First-principles data

| Formula | Space group | Functional | Remark | Result |
|---|---|---|---|---|
| rhombohedral Mg2GeSiO6 | R3, rhombohedral | MACE-MPA-0+D3(BJ) (machine-learned potential) | without LO-TO splitting | top optical phonon 731 cm⁻¹ |
| monoclinic CoIrNi2Ge4 | Pm, monoclinic | GGA-PBEsol | - | mean distance from the Ir site to its 10 nearest neighbours 2.609 Å |